With DFT (PBEsol), we obtain for Al4HfZrC5 in R3m, rhombohedral a cell volume per atom of 12 A^3/atom.

With PBE+U, we obtain for a Fe-on-Cr substitution in rutile chromium(IV) oxide (25% Fe) a N(E) within ~0.4 eV of E_F of 0.250 states/eV per atom, a spin polarisation in the vicinity of the Fermi level of 97.84 %, a total magnetic moment per cell of 10 μB and a largest on-site spin moment of 3.738 μB.

With PBE+D3(BJ), we obtain for a sheet of WMo3SeTe7 in Pm (2 layers) a work function Φ of 4.4 eV.

With DFT (PBEsol), we obtain for the (010) surface of W2Mo in Fmmm (11.1 Å film) a N(E) within ~0.2 eV of E_F of 0.715 states/eV per atom.

Calculations on a sheet of 4H-SnS2 in P63mc (2 layers) with DFT-LDA yield a CBM depth below vacuum of 5.6 eV. Experiment gives SnS2 (P-3m1) an electron affinity of 4.16 eV (single crystal, 300 K, slight surface contamination, possible band bending, XPS and IPES).

With PET-OMAD-S (machine-learned potential), we obtain for In5GaP6 in P31m, trigonal a cell volume per atom of 24 A^3/atom.

With DFT (PBEsol), we obtain for YTaMo3W in R3m, rhombohedral a cell volume per atom of 18 A^3/atom.

With r2SCAN meta-GGA, we obtain for neutral As on the Ga site in CuAu-I GaAlAs2 (64-atom cell, from the pure elements) (remark: doubtful: it includes the strain energy of another functional's geometry) a defect formation enthalpy ΔH_f of 2.5 eV.

With DFT (PBE), we obtain for Li2AgP in P63/mmc, hexagonal a N(E) within ~0.4 eV of E_F of 0.066 states/eV per atom.

Calculations on Sn6Ge8Si5C in Pm with DFT (PBEsol) yield an E_form of 0.2 eV per atom.

With HSE06@PBE, we obtain for InGa2P3 in I-4m2, tetragonal a computed energy gap of 2.0 eV.

Calculations on HfGeSi4N8 in Pm, monoclinic with GFN1-xTB (tight binding) yield a transverse elastic wave velocity in the polycrystal of 2.627 km s⁻¹ and an elastic Debye temperature θ_D of 383.6 K.

Calculations on neutral Nb on the Hf site in HfZrNbN3 in I4mm, tetragonal (30-atom cell, from the pure elements) with r2SCAN meta-GGA yield a defect formation enthalpy ΔH_f of 1.8 eV.

Calculations on a S-on-P substitution (site 2 of 3) in Ga2BP3 in Cc, monoclinic (1 in 18) with PBEsol+D3 (remark: doubtful: it includes the strain energy of another functional's geometry) yield a substitution energy E_sub of 0.2 eV.

Calculations on Sn2SiGeO8 in Immm, orthorhombic with DFT (PBE) (remark: doubtful: it includes the strain energy of another functional's geometry) yield a ΔE_mix vs. Cmmm SnGeO4 and Cmmm SnSiO4 of 3.417 meV atom⁻¹.

Calculations on the Ga2Al3P4As (010) surface in Cm, monoclinic (7.8 Å film) with DFT (PBE) yield an ionization potential of 5.5 eV.

With DFT (PBE), we obtain for Cd3ZnSe2Te2 in P3m1, trigonal a unit cell dimension a of 4.447 Å, a c-axis lattice parameter of 14.64 Å, a theoretical density of 5.403 g/cm^3, an average nearest-neighbor distance of 2.677 Å and a closest atom–atom distance of 2.481 Å.

Calculations on H8AsPF2 in Cm, monoclinic with PBE+D3(BJ) yield an E_form of -0.5 eV per atom.

With DFT (PBE), we obtain for the MoGaSi (0001) surface in P3212, trigonal (13.2 Å film) a N(E) within ~0.2 eV of E_F of 0.652 states/eV per atom.

Calculations on the (001) surface of WMo in Pmmm (4.4 Å film) with PET-MAD-S 1.6 (machine-learned potential) yield a surface energy σ of 3.1 J/m^2.

With DFT (PBE), we obtain for an ultrathin sheet of CrSiTeS2 (remark: not the ground state) a computed energy gap of 1.0 eV.

With HSE06@PBE, we obtain for the In2AlSb3 (100) surface in I-4m2, tetragonal (4.6 Å film) a computed minimum direct band gap of 1.614 eV.

Calculations on an ultrathin sheet of SbGaSe2Te in C2/m, monoclinic (2 layers) with r²SCAN+rVV10 (remark: doubtful: the cells may differ in a second way, such as a distortion that only some of them made, so their differences needn't come from the stated change) yield a computed energy gap of 0.4 eV.

Calculations on the (110) surface of zinc-blende SiGe in F-43m (9.8 Å film, hydrogen-capped) with WC yield an ionization potential of 4.5 eV.

With r2SCAN meta-GGA, we obtain for an ultrathin sheet of SbOBr (antimonyl bromide) a unit cell dimension a of 3.806 Å, an average nearest-neighbor distance of 2.545 Å, a z_max − z_min of the atomic positions of 5.594 Å and an average bond length from Sb to its 4 closest atoms of 2.255 Å.

With DFT (PBEsol), we obtain for the (110) surface of L10 CoNi in P4/mmm (10.3 Å film) a N(E) within ~0.2 eV of E_F of 1.240 states/eV per atom and a largest on-site spin moment of 1.886 μB.

With optB88-vdW, we obtain for Hf2TiSnO8 in Immm, orthorhombic (remark: doubtful: it includes the strain energy of another functional's geometry) an E_form of -3.2 eV per atom.

With vdW-DF, we obtain for CoNiB in Fmmm, orthorhombic a net magnetization of 0.2 Bohr magnetons per atom.

Calculations on Hf4Zr3IrSi8 in Pm, monoclinic with DFT (PBEsol) yield an E_form of -0.8 eV per atom.

Calculations on neutral Si on the Ta site in TaSiC2 in P63mc, hexagonal (32-atom cell) with DFT (PBE) yield a N(E) within ~0.4 eV of E_F of 0.325 states/eV per atom.

With DFT (PBE), we obtain for a (010) slab of NiSi (nickel monosilicide) in Pmmn, orthorhombic (8.2 Å film) a N(E) within ~0.2 eV of E_F of 0.315 states/eV per atom.

With DFT-LDA, we obtain for a neutral vacancy on the In sublattice in AlInO3 in R3c, rhombohedral (40-atom cell) a total magnetic moment per cell of 3 μB and a largest on-site spin moment of 0.531 μB.